DFT results

CaSnO3 (space group R-3) (+1.5% shear strain between [1-100] and [11-20]) was studied in BEEF-vdW, where its optical absorption threshold at 10 per micron equals 4.211 eV, its spectral reflectance at 589 nm equals 11.27 %, its index of refraction n for 589 nm light equals 2.011, its optical extinction coefficient at a wavelength of 589 nm equals 0.000, its index of refraction n for 193 nm light equals 2.276 and its optical extinction coefficient at a wavelength of 193 nm equals 0.476. Np (space group P4/nmm) was studied in SOGGA11 (remark: without LO-TO splitting), where its ω_max(Γ) equals 191 1/cm. Within MACE-MPA-0 (machine-learned potential), VNi (space group P4/mmm) is found to have a frequency of the lowest Γ-point optical mode (negative values denote imaginary frequencies) of 136.3 1/cm. orthorhombic PbCl2 (+1.5% shear strain between [010] and [100]) was studied in mTASK, where its me* equals 0.90 m_0. Within WC, Y3InN2 (space group P6_3/mmc) is found to have a calculated band gap of 0.00 eV. L12 FePd3 (space group Pm-3m) (spins alternating (111) planes) was studied in DFT-PBEsol, where its density of states within about 0.4 eV of the Fermi energy equals 1.101 states/eV per atom, its highest spin moment of any atom equals 3.302 Bohr magnetons and its energy relative to the ferromagnetically initialized state equals 147.8 meV per Fe atom. When FePd3 (Pm-3m) is measured, the ordered moment is 2.86 μB (for Fe, ordered alloy, neutron diffraction). Within DFT-PBEsol, VFeNi4 (space group Cmmm) (remark: doubtful) is found to have a density of states within about 0.4 eV of the Fermi energy of 1.084 states/eV per atom, a modulus of rigidity (Hill average) of 107.3 GPa, an E_VRH of 277.4 GPa, a maximum zone-centre vibrational frequency of the computational cell of 302.1 1/cm, a highest spin moment of any atom of 1.752 Bohr magnetons and a Poisson's ratio from the Hill-averaged bulk and shear moduli of 0.293. Sc3RuIr2Ga3 (space group P-62m) was studied in SevenNet-l3i5 (machine-learned potential), where its modulus of rigidity (Hill average) equals 26.02 GPa, its E_VRH equals 73.51 GPa, its elastic tensor component C11 equals 202.2 GPa, its elastic tensor component C12 equals 144.8 GPa, its elastic tensor component C13 equals 118.2 GPa and its elastic tensor component C33 equals 140.9 GPa. Zn3N2 (space group P63/mmc) was studied in DFT (LDA), where its compression modulus equals 169 GPa. Within PET-OMAD-S (machine-learned potential), orthorhombic LaTiO3 (-1.6% uniaxial strain along [001]) is found to have an E(ε) − E(0) of 1.440 meV/atom and a σ (uniaxial, tension positive) of -2.455 GPa. Hf3ZrSe3Te5 (space group P3m1) (at 4 GPa) was studied in r2SCAN+D3(BJ), where its lattice constant a equals 3.794 Å, its length of lattice vector c equals 24.92 Å, its density ρ equals 8.026 g/cm3, its average nearest-neighbour interatomic distance equals 2.744 Å, its smallest first-neighbour distance of tellurium equals 2.830 Å and its d_max from Te to its first coordination shell equals 2.876 Å. Within DFT (r2SCAN), WNi4Al3 (space group I4/mmm) (-1% uniaxial strain along [001]) is found to have a calculated band gap of 0.00 eV. Within DFT-PBEsol, Ba6MoWO12 (space group R-3) (remark: doubtful) is found to have a harmonic mean of the directional hole effective masses of 3.983 m_0. Within mTASK, MgCdZnSe2S (space group P2_1) is found to have a calculated band gap of 3.58 eV. Co3RuNi4Si4 (space group Cc) was studied in DFT-PBEsol (remark: doubtful: the cells may be in different spin or electronic states, so their differences needn't come from the stated change), where its density of states within about 0.4 eV of the Fermi energy equals 0.788 states/eV per atom. Ca4FeNi2C5 (space group C2/m) was studied in DFT-PBEsol (remark: not the ground state), where its atomic volume equals 15.3 Å³/atom. A15 V3Au (+0.75% biaxial strain in the (111) plane) was studied in optB88-vdW, where its density of states within about 0.2 eV of the Fermi energy equals 1.785 states/eV per atom. Within WC, La2Pt2Ag (space group Cmmm) is found to have a density of states within about 0.2 eV of the Fermi energy of 0.659 states/eV per atom. Within SevenNet-0 (machine-learned potential), ordered LaP0.8As0.2 (space group Immm) is found to have an atomic volume of 28.1 Å³/atom. Fe3Pt2Pd3 (space group P-4m2) was studied in SevenNet-l3i5 (machine-learned potential), where its frequency of the lowest Γ-point optical mode (negative values denote imaginary frequencies) equals 62.13 1/cm. Sc4CoCu3 (space group Pmm2) was studied in DFT (r2SCAN) (remark: doubtful: it includes the strain energy of another functional's geometry), where its formation energy per atom equals -0.22 eV atom⁻¹. Within DFT (r2SCAN), Cs2AuCuTe2 (space group C2/m) (on the lattice of Rb2AuCuTe2) is found to have a calculated band gap of 1.54 eV. ordered In0.4Ga0.6P (space group Cm) (+2.4% uniaxial strain along [010]) was studied in DFT-PBEsol, where its calculated smallest direct gap equals 1.057 eV. In the lab, In0.4Ga0.6P (alloy, F-43m) shows an optical gap of 1.85 eV (continuous film 3-3.5 nm thick on GaP(111), made by In ion implantation and annealing, optical absorption edge extrapolation). Be2Si2P3Sb (space group C2) was studied in PET-OMAD-S (machine-learned potential), where its formation energy per atom equals -0.23 eV atom⁻¹. Within AM05, epsilon-Fe3N (spins up-up-down-down) is found to have a net magnetization of 0.00 μB per atom. When Fe3N (P6322) is measured, the saturation moment per atom is 1.51 μB (average per Fe atom). Within HSE06+D3(BJ), Mo2ZrVSe8 (space group Pmm2) is found to have a calculated band gap of 0.00 eV. InGaTa2O8 (space group Cm) was studied in DFT (r2SCAN), where its atomic volume equals 13.4 Å³/atom. Within PBEsol+SOC, ordered Sn0.5Ge0.5 (space group Amm2) (-1.5% uniaxial strain along [100], other dimensions held) is found to have a calculated band gap of 0.00 eV. Within DFT-PBEsol, UBi2O6 (space group P-3m1) (+1.5% biaxial strain in the (0001) plane) is found to have a calculated smallest direct gap of 1.635 eV. Within DFT (r2SCAN), TiS (space group P63/mmc) is found to have a density ρ of 4.475 g/cm3, an average nearest-neighbour interatomic distance of 2.476 Å, a lattice constant a of 3.268 Å, a length of lattice vector c of 6.415 Å and an average distance from the S site to its 6 nearest neighbors of 2.476 Å. In the lab, TiS (P63/mmc) shows a density of 4.46 g/cm³ and a = 3.299, c = 6.38 Å (NiAs type). CoZr4N5 (space group I4/m) (spins ferromagnetic) was studied in r2SCAN+rVV10, where its density of states within about 0.4 eV of the Fermi energy equals 0.253 states/eV per atom, its spin polarisation in the vicinity of the Fermi level equals -8.34 % and its highest spin moment of any atom equals 2.130 Bohr magnetons. RbGaHf2O6 (space group P4/mmm) was studied in MACE-MPA-0 (machine-learned potential), where its atomic volume equals 14.8 Å³/atom.